Calculated properties

Task: estimate the DFT-HSE06 result for Pb₂ZrTiO₆ (space group P4mm).
Answer: calculated energy band gap 3.47 eV

Task: estimate the DFT-r2SCAN result for Ba₂CuZn (space group P6₃/mmc).
Answer: clean-limit λ_L (r2SCAN, SOC-corrected where applicable) 69 nm, clean-limit coherence length (r2SCAN, with any SOC correction) 1037 nm, electron–phonon coupling constant times mean square phonon energy (r2SCAN, including any spin–orbit correction) 38 meV² and logarithmic average phonon frequency ω_log in r2SCAN, including any spin-orbit correction 6.4 meV

Task: estimate the the Boltzmann equation for a metal (on r2SCAN's electron-phonon coupling, with PBEsol's spin-orbit correction) result for HfCuSi₂ (space group P4/nmm).
Answer: electronic mean free path ℓ at room temperature from r²SCAN, with any spin–orbit coupling correction included 8.1 nm, phonon-limited electrical resistivity at room temperature (r2SCAN, including any spin-orbit correction) 20.78 μΩ·cm, line resistivity at 8 nm linewidth and 300 K (square cross-section, r2SCAN with any spin-orbit coupling correction) 35.0 μΩ·cm, Drude relaxation time at room temperature 11.74 fs, maximum-to-minimum directional resistivity ratio from r2SCAN with any spin-orbit coupling correction 1.79 and r2SCAN electron-phonon resistivity at room temperature in the lowest-resistivity direction, including any SOC correction 17.71 μΩ·cm

Task: estimate the r2SCAN+rVV10 result for Mg₃MnTe₄ (space group P4̄m2).
Answer: magnetic moment per atom 0.00 μB per atom